First-principles data

| Compound | System | Functional | Remark | (+1/0) charge-state transition level above the valence-band edge of β-Ga2O3 [eV] | (0/-1) charge-state transition level above the valence-band edge of β-Ga2O3 [eV] |
|---|---|---|---|---|---|
| (V_O + N) near the interface of β-Ga2O3(-201) with overlying amorphous Al2O3 | distance from interface 2 into the amorphous Al2O3: 0.7 Å | HISS | one site in one model; the same calculation in HSE06 missed its lab check | 2.75 | 2.95 |
| H interstitial in the interfacial region of amorphous SiO2 on the (-201) surface of β-Ga2O3 | depth of 1.5 Å in amorphous SiO2 from interface 2, 1 O neighbor(s) in charge state +1, 1 Ga neighbor(s) in charge state -1 | HISS | one site in one model; a metastable level in HSE06; the H stays a proton, with its electrons on the stack's own atoms; the same calculation in HSE06 missed its lab check | 5.32 | 3.57 |